We ran PBEsol ΔSCF on r2SCAN+rVV10 geometries on a surface O atom (bonded to 3 Hf, and to Hf of the adsorbate; 3.6 Å below the adsorbate-free surface's top heavy atom; one of 2 alike) beside intact adsorbed Hf(OMe)4 on OH-terminated amorphous HfO2 (6.7 OH nm⁻²) (0.84 nm⁻² coverage) (remark: its lab check passed, but had no case like this; one small patch, and a learned potential made the glass) and found that its core-level O 1s binding energy (from the vacuum level of the adsorbate-free surface, calibrated to one measured line) is 534.87 eV and its core-level O 1s binding-energy shift (relative to the substrate's own line) is 0.36 eV.